Formula  Symmetry  Case  Method  Result
monoclinic HfO2  P21/c  Cr on Hf's site, charge -1, spin 3/2, about C1 symmetry  HSE06  total chromium spin population 2.89 electrons; total hafnium spin population 0.02 electrons; total oxygen spin population 0.09 electrons
4H-silicon carbide  -  complex of silicon-site arsenic and carbon-site nitrogen (AsSi–NC), 4H structure, charge state 0, at the silicon site coordinated by 4 C at 1.88 to 1.89 Å and the carbon site coordinated by 4 Si at 1.88 to 1.90 Å  r2SCAN  mean QTAIM charge q(C) of 2 atoms 3.7 Å from the centre of the defect -2.73 e; mean QTAIM charge q(Si) of 2 atoms 4.2 Å from the centre of the defect 2.73 e